DFT results

1. Ti2O3S (space group #5): HSE06 hybrid DFT calculated band gap 1.43 eV
2. NaLuTi2O6 (space group #146): HSE06 hybrid DFT calculated band gap 5.36 eV
3. Zn3Te4 (space group C2): r2SCAN+rVV10 calculated band gap 1.14 eV
4. MgTa2(BO3)4 (space group P-1): HSE06 hybrid DFT calculated band gap 5.70 eV
5. CrO3 (chromium trioxide) (space group #152): HSE06 hybrid DFT calculated band gap 3.29 eV [expt.: CrO3 (Ama2): optical gap 2.0 eV]
6. CaSO4·2H2O (space group #15): HSE06 hybrid DFT calculated band gap 7.77 eV
7. alpha-CaAlF5 (space group C2/c): r2SCAN+rVV10 calculated band gap 8.16 eV
8. KScI3 (space group P63/mmc): r2SCAN+rVV10 calculated band gap 0.00 eV